DFT results

[PBE] trigonal In₂CS (No. 156): K_0 = 60 GPa
[MACE-MPA-0 (machine-learned potential)] TaCo3Al2 (Pmma): K_0 = 205 GPa
[PET-OMat-S (machine-learned potential)] tetragonal WGeSi (No. 107): K_0 = 189 GPa
[SevenNet-0 (machine-learned potential)] rhombohedral Ir₃Sr₂O₈ (No. 166): K_0 = 110 GPa
[PET-OMat-S (machine-learned potential)] orthorhombic NiIrGe₂ (No. 31): K_0 = 145 GPa
[MACE-MPA-0 (machine-learned potential)] orthorhombic WSnO₅ (No. 26) (remark: doubtful): K_0 = 150 GPa
[MACE-MPA-0 (machine-learned potential)] rhombohedral InZnScO₄ (No. 160): K_0 = 135 GPa
[PET-MAD-S 1.6 (machine-learned potential)] tetragonal Ti₂HfN₃ (No. 139): K_0 = 239 GPa
[r2SCAN] hexagonal ordered Sn₀.₅Ge₀.₅ (No. 186): K_0 = 55 GPa
[PBEsol] BaSrHfTiO6 (Pmmm): K_0 = 177 GPa
[PET-MAD-S 1.6 (machine-learned potential)] CuAu-ordered Ga2AsP (P-4m2): K_0 = 69 GPa
[SevenNet-l3i5 (machine-learned potential)] LaYTa2O8 (P2): K_0 = 123 GPa
[rev-vdW-DF2] monoclinic ordered W₀.₅Mo₀.₅O₃ (No. 11): K_0 = 60 GPa
[PET-OMat-S+D3(BJ) (machine-learned potential)] InAlGaN3 (Cm): K_0 = 162 GPa
[PBE] rhombohedral K₂HCl (No. 166): K_0 = 15 GPa
[PBE] trigonal Pb₃SSeTe (No. 156): K_0 = 45 GPa